DFT results

W(CO)6 adsorbed on the α-cristobalite SiO2 (101) surface (4.9 single silanols nm⁻²) (associative (non-dissociative) adsorption at 0.61 nm⁻²) was studied in r2SCAN+rVV10, where its shortest nonbonded O···H distance between adsorbate O and surface H equals 2.49 Å.
Within DD-RSH-CAM, an interstitial Cl atom (Cl_i) in Al7BN8 [Cm, no. 8] (atomically ordered alloy) (remark: the guest may have taken a host atom's site) is found to have a shortest Cl–Al bond length, q = +4 of 2.19 Å, a shortest Cl–Al bond length, q = +3 of 2.18 Å, a shortest Cl–Al bond length, q = +2 of 2.19 Å and a shortest Cl–Al bond length, q = +1 of 2.19 Å.
the isolated neutral K–Rh diatomic system (lowest-lying state found, measured from the free-atom dissociation limit) was studied in scalar-relativistic r2SCAN (remark: not checked against measurements), where its interaction energy ΔE_int at 2 Å equals -0.181 eV and its interaction energy ΔE_int at 2.2 Å equals -0.682 eV.
the gas-phase dissociation Zn(O2CH)2 → Zn(O2CH) + O2CH was studied in PBE0-D3(BJ)//ωB97X-D3(BJ) (remark: not checked against measurements), where its BDE at 0 K equals 4.28 eV.
Within DFT-r2SCAN, wurtzite Al0.75Sc0.25N with 16.7% Y on the cation sublattice (uniform switching path through layered-hexagonal, (0001) film, ε_biax = 0%, one quasirandom Al28Sc12Y8N48 cell) (remark: the same calculation in r2SCAN+rVV10 missed its lab check; real films switch at far lower fields) is found to have an intrinsic Ec from the steepest slope of the path (forward) of 22.7 MV/cm and an intrinsic switching field from the maximum slope of the energy path, backward of 23.6 MV/cm.
Within ωB97M-V//ωB97X-D3(BJ), the dissociation of gaseous TiCl(NH3)⁺ into Ti(NH3) and Cl⁺ (remark: not checked against measurements) is found to have a D(0 K) of 11.99 eV.
oxygen vacancy in 1:1:4 amorphous In-Ga-Zn oxide (In:Ga:Zn cation ratio) (sample #4 (156 atoms), Fermi level at the CBM, relative to ½O2) was studied in DD-PBE0 (remark: a learned potential made the glass; not checked against measurements; corrected for the glass's own relaxation), where its E_form (q = +2, most stable site) equals 3.12 eV and its E_form (q = 0, most stable site) equals 2.42 eV.
CH2CHCHCH2 adsorbed on Rh(211) was studied in detailed balance with unit sticking on optB88-vdW//rev-vdW-DF2 (remark: the same calculation in rev-vdW-DF2 missed its lab check on binding energies), where its common logarithm of the desorption rate coefficient k_des in s⁻¹ at 200 °C equals -11.6, its common logarithm of the desorption rate coefficient k_des in s⁻¹ at 300 °C equals -6.5 and its common logarithm of the desorption rate coefficient k_des in s⁻¹ at 400 °C equals -3.0.
Within r2SCAN-D4//ωB97X-D3(BJ), OH⁻ formation from gaseous IrF3(OH) by electron-induced ion-pair dissociation, leaving IrF3⁺ (remark: not checked against measurements; includes a large, rough spin-orbit shift; a ground state's spin is unsure) is found to have a thermodynamic threshold energy at 0 K of 12.60 eV.
Within RPBE//rev-vdW-DF2, a layer of adsorbed SiF on Si-terminated C49 TiSi2(021) (lattice parameters a < c < b) (cell cross-section 1.36 nm^2) (remark: not checked against measurements; the surface itself rearranges) is found to have a ΔEf per adsorbate at θ = 5.9 nm⁻² (ref. HF(g), SiH4(g), H2(g)) of -1.01 eV, a ΔEf per adsorbate at θ = 7.4 nm⁻² (ref. HF(g), SiH4(g), H2(g)) of -0.95 eV and a ΔEf per adsorbate at θ = 9.6 nm⁻² (ref. HF(g), SiH4(g), H2(g)) of -0.87 eV.
Within r2SCAN+rVV10, monolayer NbOBr2 (NbOI2 type) (at -2% strain along the halogen-bridged axis with the other axis held, relaxed from a polar start) (remark: not checked against measurements) is found to have a 2D stress along the metal-oxygen chain axis (positive if tensile) of -0.06 N/m and a 2D stress along the halogen-bridged axis (positive if tensile) of -1.53 N/m.
WO2F2 adsorbed on the W (110) facet was studied in rev-vdW-DF2, where its shortest bond from adsorbate W to surface W equals 2.60 Å, its nearest-neighbour O_ads–W_surf distance equals 2.12 Å, its intramolecular W–F bond length of the adsorbed species equals 1.88 Å and its intramolecular W–O bond length of the adsorbed species equals 2.08 Å.